According to r2SCAN, Ti4GaGe3Sb3Te in Pm, No. 6 has a heat of formation of -0.42 eV/atom.
At the r2SCAN level, HfCoGe in Pnma, No. 62 shows a current spin polarization (I_maj − I_min)/(I_maj + I_min) of 47 %, a smallest principal plasma frequency of 1.64 eV, an ω_p (maximum over directions) of 1.95 eV, a ρ × λ of 36.9 10⁻¹⁶ Ω m², a ρ_0λ along the optimal transport axis of 32.1 10⁻¹⁶ Ω m² and a worst-axis ρλ product of 41.5 10⁻¹⁶ Ω m².
At the r2SCAN level, NaCa6GdF16 in Cm shows a heat of formation of -4.13 eV/atom.
At the PBEsol level, Hf3In2C2 in P-3m1, No. 164 shows a calculated density of 10.98 g/cm³, a formation energy with respect to competing phases of 27 meV/atom and an electronic density of states at the Fermi level N(E_F) of 0.36 per eV per atom.
At the PBEsol level, TaRu3 in Pm-3m, No. 221 shows a B_0 of 306 GPa.
At the r2SCAN level, Zr8RuRh3Cu4Sn8 in P-4, No. 81 shows an average vacancy-set energy of 2.49 eV.
At the r2SCAN+U level, Li2Ni23O24 in R-3m, No. 166 shows a B_0 of 200 GPa.
At the r2SCAN+rVV10, against HSE06's band edges level, the point defect H_i in SrCu2SiSe4 in I-42m, No. 121 shows a donor depth below E_c of 1.45 eV, a defect acceptor level above the valence band edge of 0.74 eV, a depth of the defect's deepest level from the nearer band edge of 0.74 eV and a formation energy of H_i⁺ at the VBM of 1.06 eV.